DFT results

## Ti2CoIrGe2 [Pmc21]
DFT-LDA results
remark: doubtful: it includes the strain energy of another functional's geometry
ΔH$_{mix}$ relative to TiIrGe (Pnma) and TiCoGe (Pnma): 4.536 meV atom⁻¹